First-principles data

At the PBEsol+DMFT level, 2H-niobium(IV) sulfide (P63/mmc) ((0001) plane strained biaxially by +1.5%) shows a largest screened d-shell local moment in the paramagnetic phase of 0.269 μ_B, an instantaneous d-shell moment (maximum over sites) of 1.693 μ_B and a quasiparticle mass renormalization of 1.192.

According to PBEsol+DMFT, monoclinic ZnRhCa2O6 (C2/m) has a largest screened d-shell local moment in the paramagnetic phase of 1.694 μ_B and an instantaneous d-shell moment (maximum over sites) of 2.174 μ_B.

At the PBEsol+DMFT level, 1T''-vanadium(IV) telluride (C2/m) ((010) plane strained biaxially by -1%) shows a largest screened d-shell local moment in the paramagnetic phase of 0.866 μ_B, an instantaneous d-shell moment (maximum over sites) of 2.096 μ_B and a quasiparticle mass renormalization of 1.609.

At the PBEsol+DMFT level, tetragonal SnFe2Mn (P4/mmm) (cell parameters taken from MnFe2Al) shows a largest screened d-shell local moment in the paramagnetic phase of 2.719 μ_B and an instantaneous d-shell moment (maximum over sites) of 3.048 μ_B.

According to PBEsol+DMFT, orthorhombic Ti5Co6Ta (Cmmm) has a largest screened d-shell local moment in the paramagnetic phase of 0.553 μ_B, an instantaneous d-shell moment (maximum over sites) of 1.624 μ_B and a quasiparticle mass renormalization of 1.760.

At the PBEsol+DMFT level, tetragonal MnCuSrGe2 (I-4m2) (uniaxially strained by +3% along [001], zero transverse strain) shows a largest screened d-shell local moment in the paramagnetic phase of 3.190 μ_B and an instantaneous d-shell moment (maximum over sites) of 3.410 μ_B.

At the PBEsol+DMFT level, tetragonal SnCoAu2 (P4/mmm) shows a largest screened d-shell local moment in the paramagnetic phase of 1.572 μ_B and an instantaneous d-shell moment (maximum over sites) of 1.806 μ_B.

According to PBEsol+DMFT, hexagonal TiCr2AlC2 (chromium titanium aluminium carbide) (P63/mmc) has a largest screened d-shell local moment in the paramagnetic phase of 0.560 μ_B, an instantaneous d-shell moment (maximum over sites) of 1.982 μ_B and a quasiparticle mass renormalization of 1.532.

According to PBEsol+DMFT, tetragonal PdFeSb (P4/nmm) has a largest screened d-shell local moment in the paramagnetic phase of 2.336 μ_B and an instantaneous d-shell moment (maximum over sites) of 2.619 μ_B.

At the PBEsol+DMFT level, tetragonal SnNiRhLaSb (P4/nmm) ((100) plane strained biaxially by -2%) shows a largest screened d-shell local moment in the paramagnetic phase of 0.146 μ_B, an instantaneous d-shell moment (maximum over sites) of 1.173 μ_B and a quasiparticle mass renormalization of 1.152.

At the PBEsol+DMFT level, PdV2S6 (C2/m) shows a largest screened d-shell local moment in the paramagnetic phase of 0.506 μ_B, an instantaneous d-shell moment (maximum over sites) of 1.839 μ_B and a quasiparticle mass renormalization of 1.459.

According to PBEsol+DMFT, trigonal TiW5N6 (P3m1) has a largest screened d-shell local moment in the paramagnetic phase of 0.016 μ_B, an instantaneous d-shell moment (maximum over sites) of 1.365 μ_B and a quasiparticle mass renormalization of 1.006.

According to PBEsol+DMFT, cubic AlCo2Ta (Fm-3m) ((110) plane strained biaxially by +1%) has a largest screened d-shell local moment in the paramagnetic phase of 0.487 μ_B, an instantaneous d-shell moment (maximum over sites) of 1.456 μ_B and a quasiparticle mass renormalization of 1.862.

At the PBEsol+DMFT level, Fe3Co4Pt3 (P3m1) shows a largest screened d-shell local moment in the paramagnetic phase of 2.036 μ_B, an instantaneous d-shell moment (maximum over sites) of 2.533 μ_B and a quasiparticle mass renormalization of 2.844.

At the PBEsol+DMFT level, tetragonal CuIr5 (P4/mmm) (cell parameters taken from Ni5Cu) shows a largest screened d-shell local moment in the paramagnetic phase of 0.009 μ_B, an instantaneous d-shell moment (maximum over sites) of 0.463 μ_B and a quasiparticle mass renormalization of 1.001.

According to PBEsol+DMFT, orthorhombic Ga6Rh5Mn (Immm) has a largest screened d-shell local moment in the paramagnetic phase of 0.893 μ_B, an instantaneous d-shell moment (maximum over sites) of 2.105 μ_B and a quasiparticle mass renormalization of 1.484.

According to PBEsol+DMFT, tetragonal bismuth iron oxide (uniaxially strained by +2.4% along [110], zero transverse strain) has a largest screened d-shell local moment in the paramagnetic phase of 4.674 μ_B and an instantaneous d-shell moment (maximum over sites) of 4.704 μ_B.

At the PBEsol+DMFT level, MoPt3 (Pm-3m) shows a largest screened d-shell local moment in the paramagnetic phase of 0.833 μ_B, an instantaneous d-shell moment (maximum over sites) of 1.996 μ_B and a quasiparticle mass renormalization of 1.395.

At the PBEsol+DMFT level, tetragonal Pt2TiTa (P4/mmm) (cell parameters taken from TaTiRu2) shows a largest screened d-shell local moment in the paramagnetic phase of 0.244 μ_B, an instantaneous d-shell moment (maximum over sites) of 1.621 μ_B and a quasiparticle mass renormalization of 1.107.

At the PBEsol+DMFT level, hexagonal SnMn3 (P63/mmc) shows a largest screened d-shell local moment in the paramagnetic phase of 3.471 μ_B and an instantaneous d-shell moment (maximum over sites) of 3.631 μ_B.

At the PBEsol+DMFT level, tetragonal GaAlRh2Fe2Ti2 (P-4m2) shows a largest screened d-shell local moment in the paramagnetic phase of 0.086 μ_B, an instantaneous d-shell moment (maximum over sites) of 1.677 μ_B and a quasiparticle mass renormalization of 1.380.

According to PBEsol+DMFT, rhombohedral MnPtO2 (R-3m) has a largest screened d-shell local moment in the paramagnetic phase of 3.888 μ_B and an instantaneous d-shell moment (maximum over sites) of 3.992 μ_B.

According to PBEsol+DMFT, TaMnPd6 (P4/mmm) (at 10 GPa) has a largest screened d-shell local moment in the paramagnetic phase of 4.094 μ_B and an instantaneous d-shell moment (maximum over sites) of 4.170 μ_B.

According to PBEsol+DMFT, pyrochlore Lu2V2O7 (Fd-3m) (at 4 GPa) has a largest screened d-shell local moment in the paramagnetic phase of 0.984 μ_B and an instantaneous d-shell moment (maximum over sites) of 1.524 μ_B.

According to PBEsol+DMFT, tetragonal In2Rh4HfSi (P4/mmm) has a largest screened d-shell local moment in the paramagnetic phase of 0.046 μ_B, an instantaneous d-shell moment (maximum over sites) of 1.179 μ_B and a quasiparticle mass renormalization of 1.073.

According to PBEsol+DMFT, Ti3SnN (Cmcm) has a largest screened d-shell local moment in the paramagnetic phase of 0.179 μ_B, an instantaneous d-shell moment (maximum over sites) of 1.604 μ_B and a quasiparticle mass renormalization of 1.232.

At the PBEsol+DMFT level, orthorhombic W2NbTa (Pmmm) ((001) plane strained biaxially by -1.5%) shows a largest screened d-shell local moment in the paramagnetic phase of 0.054 μ_B, an instantaneous d-shell moment (maximum over sites) of 1.705 μ_B and a quasiparticle mass renormalization of 1.025.

According to PBEsol+DMFT, rhombohedral CoBa2B2O6 (R-3m) ((0001) in-plane biaxial strain of +3.6%, no out-of-plane cell relaxation) has a largest screened d-shell local moment in the paramagnetic phase of 2.900 μ_B and an instantaneous d-shell moment (maximum over sites) of 2.917 μ_B.

At the PBEsol+DMFT level, tetragonal W3VHf2 (P4/mmm) shows a largest screened d-shell local moment in the paramagnetic phase of 0.222 μ_B, an instantaneous d-shell moment (maximum over sites) of 1.777 μ_B and a quasiparticle mass renormalization of 1.043.

According to PBEsol+DMFT, trigonal VZr2Hf3N6 (P3m1) ((0001) plane strained biaxially by +2%) has a largest screened d-shell local moment in the paramagnetic phase of 1.201 μ_B, an instantaneous d-shell moment (maximum over sites) of 2.053 μ_B and a quasiparticle mass renormalization of 1.893.

At the PBEsol+DMFT level, Fe5CoRh2 (I4/mmm) (-0.75% biaxial strain in the (001) plane) shows a largest screened d-shell local moment in the paramagnetic phase of 2.474 μ_B and an instantaneous d-shell moment (maximum over sites) of 2.725 μ_B.

According to PBEsol+DMFT, orthorhombic NiVAs (Pnma) (uniaxial [100] strain of +1%) has a largest screened d-shell local moment in the paramagnetic phase of 0.319 μ_B, an instantaneous d-shell moment (maximum over sites) of 1.951 μ_B and a quasiparticle mass renormalization of 1.375.